- Sc2ZrNiCu2Al3 [Amm2], biaxial ε_∥ = +1.5%, (100) plane: HSE06 density of states within about 0.2 eV of the Fermi level 0.358 states/eV per atom, mean in-plane stress, positive in tension 1.858 GPa
- intermetallic VMn4Mo5 [P4/mmm]: LDA density of states within about 0.2 eV of the Fermi level 1.330 states/eV per atom